1. amorphous SiO2 of ordinary density, built by bond switching, reaction Si-O + HF → Si-F + H-O of one molecule with one Si-O bond, at one 1.62 Å bond picked as typical, with the attacked Si bonded to 4 O, and the leaving O to 2 Si at an angle of 157° to the bond: PBE0-D3(BJ) on r2SCAN+rVV10 geometries (remark: the same calculation in r2SCAN+rVV10 missed its lab check on reaction energies; the glass is a bond-switching model) net reaction energy E<sub>rxn</sub> (reference: molecule in vacuum and empty glass matrix, negative values favorable) 0.31 eV
2. splitting of AlH(CH<sub>3</sub>)I* into AlHI* and CH<sub>3</sub>* on the Al<sub>3</sub>Ta(110) surface with aluminum as the outermost layer: RPBE//rev-vdW-DF2 (remark: this method puts whole depositions too far uphill) ΔE of reaction with adsorbates at infinite separation 0.57 eV
3. elementary step CNH* + * → NH* + C* on Cu(111): r2SCAN+rVV10//rev-vdW-DF2 (remark: not checked against measurements) ΔE of reaction with adsorbates at infinite separation 1.65 eV
4. surface reaction C<sub>2</sub>H<sub>2</sub>(ads) + O(ads) → CHC(ads) + OH(ads) on Ru(0001): RPBE//rev-vdW-DF2 (remark: not checked against measurements) ΔE of reaction with adsorbates at infinite separation 0.66 eV
5. *AlHBr<sub>2</sub> → *AlBr<sub>2</sub> + *H over Mo(110): rev-vdW-DF2 (remark: this method puts whole depositions too far uphill) ΔE of reaction with adsorbates at infinite separation -0.07 eV
6. amorphous HfO<sub>2</sub> with 6.7 OH/nm², reaction O-H* + HfI4 → O-HfI3* + HI at a full inhibitor layer of butylphosphonic acid (bound by BuPO3H2 + OH* → PC4H10O3* + H2O; 3.3 per nm²), 1.19 nm² surface unit cell: ωB97M-V//r2SCAN+rVV10 (remark: not checked against measurements; one patch of a glass that a learned potential made) reaction energy to the fully separated products, referenced to the separated reactants -1.07 eV
7. the reaction Mo((CH3)3CNH)(NH3)* → Mo((CH3)3CNH)(NH2)* + H* on Mo/N-terminated β-Mo2N(001): RPBE//rev-vdW-DF2 (remark: this method puts whole depositions too far uphill; the program warned about an electronic state) ΔE of reaction with adsorbates at infinite separation -0.91 eV
8. W(110) with a terrace I density of 3.5 per nm², etch step *WI + *I → WI2(g) (the W is an adatom, and takes I from the terrace), surface unit cell of 1.13 nm²: RPBE//r2SCAN+rVV10 (remark: not checked against measurements; another form of the site takes a further ligand with no barrier; the open-shell product is less sure) reaction energy to the separated products 5.42 eV
9. clean (100) surface of TiN, reaction [C4H9S]* + Mo(cht)(CO)3 → [C4H9S]Mo(cht)(CO)2* + CO (Mo(cht)(CO)3 = tricarbonyl(cycloheptatriene)molybdenum) at a full inhibitor layer of butanethiol (bound by BuSH → C4H9S* + ½ H2; 5.6 per nm²), less one molecule per cell,, 1.78 nm² surface unit cell: optB88-vdW//r2SCAN+rVV10 (remark: not checked against measurements; a spectator ligand has slipped on or left its metal; the reference layer relaxed to a lower form) reaction energy to the fully separated products, referenced to the separated reactants 2.17 eV
10. bare C54 TiSi<sub>2</sub>(001) surface, reaction Hf(NMe2)4 → Hf(NMe2)3* + NMe2* (Hf(NMe2)4 = tetrakis(dimethylamido)hafnium) at a full inhibitor layer of pyridine (bound by pyridine → C5H4N* + H*; 3.8 per nm²), less one molecule per cell,, 1.57 nm² surface unit cell: optB88-vdW//r2SCAN+rVV10 (remark: not checked against measurements; the inhibitors move aside, over an unknown barrier; the slab has a lower form) reaction energy from the separated reactants to the adsorbed products 0.71 eV
11. surface reaction Ir(CH<sub>2</sub>CHCH<sub>2</sub>)(CO)<sub>3</sub>(ads) + O(ads) → Ir(CH<sub>2</sub>CHCH<sub>2</sub>)(CO)<sub>2</sub>(ads) + CO<sub>2</sub>(ads) on Ir(111): rev-vdW-DF2 (remark: this method puts whole depositions too far uphill; a bond is so stretched that an adsorbate may be little more than its pieces; a ligand is bound by another atom than usual) ΔE of reaction with adsorbates at infinite separation 0.06 eV
12. amorphous WO<sub>3</sub>, OH coverage 4.1 nm⁻² (native WOx model), reaction [C5H13O2Si]* + Ru(tmm)(CO)3 → [C5H13O2Si]Ru(tmm)(CO)2* + CO (Ru(tmm)(CO)3 = tricarbonyl(trimethylenemethane)ruthenium) at a full inhibitor layer of trimethoxy(propyl)silane (bound by Si(nPr)(OMe)3 + H* → SiC5H13O2* + CH4O; 2.0 per nm²), 1.46 nm² surface unit cell: HSE06-D3(BJ)//r2SCAN+rVV10 (remark: not checked against measurements; one patch of a glass that a learned potential made) reaction energy from the separated reactants to the adsorbed products 0.87 eV, reaction energy to the fully separated products, referenced to the separated reactants 1.10 eV
13. 2×1 reconstruction of Si(100) with one OH and one H coadsorbed on each dimer and OH at the same end of every dimer in a row, reaction O-H* + MoO2Cl2 → O-MoOCl2(OH)*, 1.18 nm² surface unit cell: rev-vdW-DF2//r2SCAN+rVV10 (remark: not checked against measurements) reaction energy from the separated reactants to the adsorbed products -0.82 eV
14. amorphous InGaZnO<sub>4</sub> with 6.9 OH/nm², reaction O-H* + O-ZrCl3* → (O)2ZrCl2* + HCl (later ligand exchange; following O-H* + ZrCl4 → O-ZrCl3* + HCl; the grafted Zr is bonded to one O and one OH of the surface), surface cell area 1.16 nm²: HSE06-D3(BJ)//r2SCAN+rVV10 (remark: not checked against measurements; one patch of a glass that a learned potential made) reaction energy to the separated products 1.49 eV
15. reaction Rh(acac)(CO)2* + O* → Rh(acac)(CO)* + CO2* on Rh(211), acac: acetylacetonate: RPBE//rev-vdW-DF2 (remark: this method puts whole depositions too far uphill) ΔE of reaction with adsorbates at infinite separation 0.68 eV
16. the reaction MoO* → Mo* + O* on Mo/Si-terminated tetragonal MoSi2(110): optB88-vdW//rev-vdW-DF2 (remark: this method puts whole depositions too far uphill) ΔE of reaction with adsorbates at infinite separation 0.16 eV